Simulation summary

cubic Zn3Li2O4 (I-43m, #217) was studied in HSE06, where its computed E_g^dir equals 3.26 eV.
rhombohedral selenium dioxide (R-3, #148) was studied in r2SCAN+rVV10, where its computed E_g^dir equals 4.03 eV.
GaSBr (Pmn21) was studied in HSE06+D3, where its computed E_g^dir equals 3.41 eV, its density equals 4.05 g/cm³ and its ΔE vs. competing phases equals -25 meV per atom.
Within HSE06, orthorhombic AlNOF4 (Pbcm, #57) is found to have a computed E_g^dir of 4.82 eV.
tetragonal tritin tetroxide (P42/mbc, #135) was studied in r2SCAN, where its computed E_g^dir equals 1.93 eV.
Li2BeSiO4 (Pc) was studied in HSE06, where its computed E_g^dir equals 8.32 eV.
Within r2SCAN, Li2Ge2Te3 (R-3m) is found to have a computed E_g^dir of 1.22 eV.
Within HSE06, monoclinic Mo4Te5Se3 (Cm, #8) is found to have a computed E_g^dir of 1.55 eV and a computed electronic band gap E_g with SOC included of 1.28 eV.
monoclinic Zn2MgN2 (C2/m, #12) was studied in HSE06, where its computed E_g^dir equals 0.98 eV, its density equals 4.79 g/cm³ and its ΔE vs. competing phases equals 58 meV per atom.
Within HSE06, PbSn2O6 (P21/c) is found to have a computed E_g^dir of 1.74 eV and a computed electronic band gap E_g with SOC included of 1.74 eV.
Within PBEsol, cubic RhZrAs (F-43m, #216) is found to have a computed E_g^dir of 1.42 eV.
orthorhombic HgCu2SiTe4 (Pmn21, #31) was studied in HSE06, where its computed E_g^dir equals 0.93 eV.